First-principles data

- rutile IrO2(101) contact on chalcopyrite CaGeN2(101): r2SCAN+rVV10 with HSE06 band edges (remark: this method failed a lab check: a barrier's change between two metals on one substrate) electron barrier height 2.72 eV, hole barrier height 1.29 eV
- rhombohedral GaF3(10-14)/columbite MgNb2O6(010) heterostructure: r2SCAN+rVV10 with HSE06 band edges VBM of the film relative to the substrate -1.89 eV, CBM of the film relative to the substrate 0.687 eV
- cubic AgCl(100)/scheelite-type SrZnF4(001) heterostructure: r2SCAN+rVV10 with HSE06 band edges VBM of the film relative to the substrate 3.60 eV, CBM of the film relative to the substrate -1.70 eV
- R-3m PtCoO2(01-12) on P21/c HfO2(11-1): r2SCAN+rVV10 shortest interatomic distance across the interface 1.87 Å, interface dipole barrier 0.170 eV